Calculated properties

According to HISS, a substitutional Os impurity at the Ga site in monoclinic gallia (6-fold O-coordinated Ga site, mean distance 2.00 Å, total magnetic moment 3 μB for q = +2 and 2 μB for q = +1) (remark: the host also self-traps holes; such values missed their lab check) has a vertical emission energy for radiative capture of a hole by the defect in charge state +1 of 1.39 eV and a vertical photoionisation energy for hole release from charge state +2 of 3.30 eV. According to DFT-HSE06, a H–As defect pair (H_{i}–As_{Ga}) in ZB gallium(III) arsenide (spin state with total moment 0 μB for defect charge +1 and 1 μB for defect charge 0, metastable form of the defect at charge +1) (remark: one charge is never the lowest (negative U); such energies were too low in their lab check) has a vertical emission energy for recombination of a conduction band electron with the defect in charge state +1 of 0.57 eV, a vertical excitation energy from the defect level to the CBM, initial charge state 0 of 0.82 eV, a vertical emission energy for radiative capture of a hole by the defect in charge state 0 of 0.53 eV and a vertical photoionisation energy for hole release from charge state +1 of 0.78 eV. According to HISS, a Ti–C defect pair (Ti_{Si}–C_{Si}) in beta-silicon nitride (spin state with total moment 0 μB for defect charge 0 and 1 μB for defect charge -1, metastable form of the defect at charge -1) (remark: such values missed their lab check) has a vertical emission energy for recombination of a conduction band electron with the defect in charge state 0 of 2.10 eV, a vertical excitation energy from the defect level to the CBM, initial charge state -1 of 3.79 eV, a vertical emission energy for radiative capture of a hole by the defect in charge state -1 of 2.83 eV and a vertical photoionisation energy for hole release from charge state 0 of 4.53 eV. According to HISS, Ge on Si's site next to Mg on Si's site in 4H-SiC (space group P63mc) (on the hexagonal site of Si and the quasi-cubic site of Si, net spin 3 μB at charge +1 and 2 μB at charge 0) (remark: the pair isn't bound at some charges; such values missed their lab check) has a vertical emission energy for recombination of a conduction band electron with the defect in charge state +1 of 2.70 eV, a vertical excitation energy from the defect level to the CBM, initial charge state 0 of 3.53 eV, a vertical emission energy for radiative capture of a hole by the defect in charge state 0 of 0.15 eV and a vertical photoionisation energy for hole release from charge state +1 of 0.98 eV.